| Crystal | Case | Theory | Remark | Result |
|---|---|---|---|---|
| w-Al0.75Sc0.25N:Gd with Gd at 8.33% of cation sites | stress-free, one quasi-random Al32Sc12Gd4N48 cell, single domain | DFT-PBEsol | the same calculation in r2SCAN+rVV10 missed its lab check | piezoelectric coefficient d33 22.1 pm/V; piezoelectric coefficient d31 -8.4 pm/V; piezoelectric coefficient d15 -3.7 pm/V; thin-film piezoelectric coefficient d33,f along c, substrate-clamped 11.94 pm/V |
| Pca2_1 HfO2:Si with 6.25% Si on the cation sublattice and 3.12% uncompensated O vacancies on the O sublattice | stress-free, one quasi-random Hf30Si2O62 cell, single domain, axis 1 the long one and 3 along the polarization as counted from fluorite | r2SCAN+rVV10 | not checked against measurements | piezoelectric coefficient d33 -3.4 pm/V; piezoelectric coefficient d31 -2.2 pm/V; piezoelectric coefficient d32 -0.4 pm/V; piezoelectric coefficient d15 -2.6 pm/V; piezoelectric coefficient d24 10.5 pm/V; thin-film piezoelectric coefficient d33,f along c, substrate-clamped -4.23 pm/V |
| wurtzite Al0.67Sc0.33N with Lu on 12.5% of the cation sites | stress-free, one quasi-random Al26Sc16Lu6N48 cell, single domain | DFT (LDA) | the same calculation in r2SCAN+rVV10 missed its lab check | piezoelectric coefficient d33 65.9 pm/V; piezoelectric coefficient d31 -23.1 pm/V; piezoelectric coefficient d15 -1.8 pm/V; thin-film piezoelectric coefficient d33,f along c, substrate-clamped 22.72 pm/V |
| indium-doped ZrO2 in the polar Pca2_1 phase, In on 6.25% of cation sites with compensating V_O on 1.56% of O sites | stress-free, one quasi-random Zr30In2O63 cell, single domain, axis 1 the long one and 3 along the polarization as counted from fluorite | r2SCAN+rVV10 | not checked against measurements | piezoelectric coefficient d33 -2.0 pm/V; piezoelectric coefficient d31 -2.2 pm/V; piezoelectric coefficient d32 -2.7 pm/V; piezoelectric coefficient d15 -1.9 pm/V; piezoelectric coefficient d24 8.6 pm/V; thin-film piezoelectric coefficient d33,f along c, substrate-clamped -3.60 pm/V |
| polar orthorhombic Hf0.25Zr0.75O2 (space group 29) with a cation-site Ce fraction of 6.25% | stress-free, one quasi-random Zr23Hf7Ce2O64 cell, single domain, axis 1 the long one and 3 along the polarization as counted from fluorite | DFT (LDA) | not checked against measurements | piezoelectric coefficient d33 -3.8 pm/V; piezoelectric coefficient d31 -0.5 pm/V; piezoelectric coefficient d32 -2.7 pm/V; piezoelectric coefficient d15 -1.4 pm/V; piezoelectric coefficient d24 8.9 pm/V; thin-film piezoelectric coefficient d33,f along c, substrate-clamped -4.92 pm/V |
| wurtzite Al0.83Sc0.17N with La on 12.5% of the cation sites | stress-free, one quasi-random Al34Sc8La6N48 cell, single domain | DFT (LDA) | the same calculation in r2SCAN+rVV10 missed its lab check | piezoelectric coefficient d33 18.3 pm/V; piezoelectric coefficient d31 -7.6 pm/V; piezoelectric coefficient d15 -7.2 pm/V; thin-film piezoelectric coefficient d33,f along c, substrate-clamped 10.19 pm/V |
| wurtzite AlN with Mg on 25% of the cation sites and Zr on 25% of the cation sites | stress-free, one quasi-random Al24Mg12Zr12N48 cell, single domain | DFT-r2SCAN | the same calculation in r2SCAN+rVV10 missed its lab check | piezoelectric coefficient d33 39.1 pm/V; piezoelectric coefficient d31 -13.7 pm/V; piezoelectric coefficient d15 -2.7 pm/V; thin-film piezoelectric coefficient d33,f along c, substrate-clamped 18.71 pm/V |
| Zn/Zr co-substituted wurtzite AlN with cation-site fractions of 16.7% Zn and 16.7% Zr | stress-free, one quasi-random Al32Zn8Zr8N48 cell, single domain | r2SCAN+rVV10 | this method missed its lab check | piezoelectric coefficient d33 12.3 pm/V; piezoelectric coefficient d31 -4.8 pm/V; piezoelectric coefficient d15 -3.5 pm/V; thin-film piezoelectric coefficient d33,f along c, substrate-clamped 7.85 pm/V |
| V/N co-substituted polar orthorhombic HfO2, V at 3.12% of the cation sublattice and N at 1.56% of the anion sublattice | stress-free, one quasi-random Hf31VO63N cell, single domain, axis 1 the long one and 3 along the polarization as counted from fluorite | DFT-r2SCAN | not checked against measurements | piezoelectric coefficient d33 -1.5 pm/V; piezoelectric coefficient d31 -5.9 pm/V; piezoelectric coefficient d32 -1.9 pm/V; piezoelectric coefficient d15 -5.1 pm/V; piezoelectric coefficient d24 6.4 pm/V; thin-film piezoelectric coefficient d33,f along c, substrate-clamped -3.54 pm/V |
| w-ZnS:Ca with Ca at 16.7% of cation sites | stress-free, one quasi-random Zn40Ca8S48 cell, single domain | r2SCAN+rVV10 | not checked against measurements; uncertain, as one strain is very soft; functionals disagree widely | piezoelectric coefficient d33 19.9 pm/V |
| wurtzite GaN with Er on 4.17% of the cation sites | stress-free, one quasi-random Ga46Er2N48 cell, single domain | DFT (LDA) | the same calculation in r2SCAN+rVV10 missed its lab check | piezoelectric coefficient d33 3.4 pm/V; piezoelectric coefficient d31 -1.8 pm/V; piezoelectric coefficient d15 -3.7 pm/V; thin-film piezoelectric coefficient d33,f along c, substrate-clamped 2.43 pm/V |
| Sc/F co-substituted polar orthorhombic HfO2, Sc at 3.12% of the cation sublattice and F at 1.56% of the anion sublattice | stress-free, one quasi-random Hf31ScO63F cell, single domain, axis 1 the long one and 3 along the polarization as counted from fluorite | DFT-HSE06 | not checked against measurements | piezoelectric coefficient d33 -1.6 pm/V; piezoelectric coefficient d31 -3.8 pm/V; piezoelectric coefficient d32 -1.5 pm/V; piezoelectric coefficient d15 -3.5 pm/V; piezoelectric coefficient d24 5.2 pm/V; thin-film piezoelectric coefficient d33,f along c, substrate-clamped -3.02 pm/V |